DFT results

[a mean-field microkinetic model on RPBE//rev-vdW-DF2 (worse than guessing on published processes)] Ir(acac)3-based thermal ALD of iridium on iridium (111) with NH3 as the reactant gas, doses: 10 Pa for 2 s then 100 Pa for 10 s, with 5 s purges, acac: acetylacetonate (remark: this model missed its lab check; the model has no sink for the precursor's carbon, so any that stays limits growth; no growth of Ir; that may be false, as this functional puts deposition too far uphill): net Ir growth per cycle (100 °C) = 0.00 atoms/nm², net Ir growth per cycle (200 °C) = 0.00 atoms/nm², net Ir growth per cycle (300 °C) = 0.00 atoms/nm², net Ir growth per cycle (400 °C) = 0.00 atoms/nm²
[a mean-field microkinetic model on rev-vdW-DF2 (worse than guessing on published processes)] thermal ALD of IrSi on Si-terminated IrSi(011) (axes b < a < c) from Ir(acac)3, then SiCl4, then H2, doses: 10 Pa for 2 s then 100 Pa for 10 s then 100 Pa for 10 s, with 5 s purges, acac: acetylacetonate (remark: this model missed its lab check; growth from the precursor alone may be false; the model has no sink for the precursor's carbon, so any that stays limits growth; no growth of IrSi, with solid SiO2 favoured; that may be false, as this functional puts deposition too far uphill; not yet steady): net Ir growth per cycle (100 °C) = 0.00 atoms/nm², net Si growth per cycle (100 °C) = 0.00 atoms/nm², net Ir growth per cycle (200 °C) = 0.059 atoms/nm², net Si growth per cycle (200 °C) = 0.0057 atoms/nm²